Computed values

rVV10 predicts that TiPtS2Se2 in C2/m has a bulk modulus K of 38 GPa.
optB88-vdW predicts that OsPdBi in F-43m has a bulk modulus K of 122 GPa.
GGA-PBEsol predicts that FeCu2Zn4 in I4/mmm has a bulk modulus K of 110 GPa.
PET-OMat-S (machine-learned potential) gives Li2GeTe3 in Imm2 (remark: doubtful: the cell is unstable against strain in DFT) a bulk modulus K of 22 GPa.
MACE-MPA-0 (machine-learned potential) predicts that Sr4PbTe4Se in Cm has a bulk modulus K of 36 GPa.
SevenNet-l3i5 (machine-learned potential) predicts that Sc2Mn3Ir in R-3m has a bulk modulus K of 128 GPa.
GGA-PBEsol predicts that ZnCd3O8 in R-3 has a bulk modulus K of 128 GPa.
PET-OMAD-S (machine-learned potential) predicts that Ta3NbC2 in Pm has a bulk modulus K of 221 GPa.